* AlWO4 [No. 12]: r²SCAN+U computed least direct gap 2.10 eV
* barium hexafluoroantimonate [No. 2]: hybrid DFT (HSE06) computed least direct gap 7.38 eV, computed band gap with spin-orbit coupling 7.39 eV
* CsNdTe2 [No. 166]: hybrid DFT (HSE06) (remark: 4f levels left out) computed least direct gap 2.63 eV, computed band gap with spin-orbit coupling 1.60 eV
* Ba2HoBiO6 [No. 225]: hybrid DFT (HSE06) (remark: 4f levels left out) computed least direct gap 3.71 eV